Calculated properties

When V12PdGa3 [Pmmm, orthorhombic] is calculated with r2SCAN, the states at the Fermi level per eV per atom of its element (V 3d) is 1.18, the states at the Fermi level per eV per atom of its element (Pd 4d) is 0.27, the states at the Fermi level per eV per atom of its element (Ga 4s) is 0.021 and the states at the Fermi level per eV per atom of its element (Ga 4p) is 0.23.

When Rb2NaZnAs2 [Ibam] is calculated with HSE06, the sizes of the largest moments within atomic spheres (As) is 0.24 μB.

We ran r2SCAN on UCm4O10 [I4/m, tetragonal] and found that its formation energy is -3.36 eV per atom.

We ran HSE06 on SrMnZr2N4 [Cmcm] and found that its calculated least direct gap is 0.58 eV.

We ran r2SCAN on Ca4ScNb3N8 [R-3m, rhombohedral] and found that its elastic constant (C11) is 398 GPa, its elastic constant (C12) is 94.1 GPa, its elastic constant (C13) is 91.1 GPa, its elastic constant (C33) is 389 GPa, its elastic constant (C44) is 138 GPa and its elastic constant (C14) is -12.0 GPa.

When Pd6Pt5Sn [Cmmm] is calculated with r2SCAN, the states at the Fermi level is 1.04 per eV per atom.

When Ba2LaRuO6 [C2/m] is calculated with r2SCAN shifted to the HSE06 gap, the refractive index at long wavelengths is 2.23, the electronic permittivity is 4.99, the refractive index at 589 nm is 2.35, the birefringence at long wavelengths is 0.026, the birefringence at 589 nm is 0.047 and the onset of direct absorption at 1 per μm is 3.01 eV.

When PtTe [Cmcm, orthorhombic] is calculated with r2SCAN, the formation energy is -0.27 eV per atom.

We ran r2SCAN+U+rVV10 shifted to the HSE06 gap on TlPbMnCl6 [P1, triclinic] and found that its refractive index at long wavelengths is 2.14, its electronic permittivity is 4.58, its refractive index at 589 nm is 2.35, its birefringence at long wavelengths is 0.213, its birefringence at 589 nm is 0.606 and its onset of direct absorption at 1 per μm is 1.77 eV.

When C7H9BrCuN [C2/c, monoclinic] is calculated with r2SCAN+rVV10, the quadrupole coupling size (Cu) is 32.8 MHz, the highest NQR line (Cu) is 16.7 MHz, the field gradient Vzz (Br) is -18.3 ×10²¹ V/m², the field gradient's asymmetry (Br) is 0.47, the quadrupole coupling size (Br) is 137 MHz and the highest NQR line (Br) is 70.9 MHz.

When FrNaH2 [P4/nmm, tetragonal] is calculated with r2SCAN, the field gradient Vzz (Fr) is 9.31 ×10²¹ V/m², the field gradient's asymmetry (Fr) is 0.00, the field gradient Vzz (Na) is 0.29 ×10²¹ V/m², the field gradient's asymmetry (Na) is 0.00, the quadrupole coupling size (Na) is 0.719 MHz and the highest NQR line (Na) is 0.360 MHz.

We ran r2SCAN+U+rVV10 on CoInCl6 [C2, monoclinic] and found that its hole mass (along [101]) is 1.7 m_e, its hole mass (along b) is 6.0 m_e and its hole mass (along [10−1]) is 19 m_e.

We ran r2SCAN+rVV10 on TlGeIBr2 [Cm] and found that its electron density of states mass is 0.58 m_e, its effective density of conduction states at 300 K is 1.1e+19 per cm³, its distance to the next conduction band is 0.28 eV, its hole mass is 0.13 m_e, its hole density of states mass is 0.13 m_e and its effective density of valence states at 300 K is 1.1e+18 per cm³.

We ran r2SCAN+U+rVV10 on PbCdMnCl6 [P-31c, trigonal] and found that its field gradient Vzz (Pb) is -0.185 ×10²¹ V/m², its field gradient's asymmetry (Pb) is 0.00, its field gradient Vzz (Cd) is 0.89 ×10²¹ V/m², its field gradient's asymmetry (Cd) is 0.00, its field gradient Vzz (Mn) is 0.039 ×10²¹ V/m² and its field gradient's asymmetry (Mn) is 0.00.

We ran r2SCAN+rVV10 on Rb3SmBi2Te6 [C2/m] and found that its electron density of states mass is 0.82 m_e, its effective density of conduction states at 300 K is 1.9e+19 per cm³, its distance to the next conduction band is 0.36 eV, its hole mass is 1.2 m_e, its hole density of states mass is 6.1 m_e and its effective density of valence states at 300 K is 3.8e+20 per cm³.

We ran r2SCAN+rVV10 on Cu3GeTe4 [I-42m, tetragonal] and found that its elastic constant (C11) is 79.5 GPa, its elastic constant (C12) is 51.9 GPa, its elastic constant (C13) is 52.5 GPa, its elastic constant (C33) is 79.3 GPa, its elastic constant (C44) is 30.4 GPa and its elastic constant (C66) is 28.6 GPa.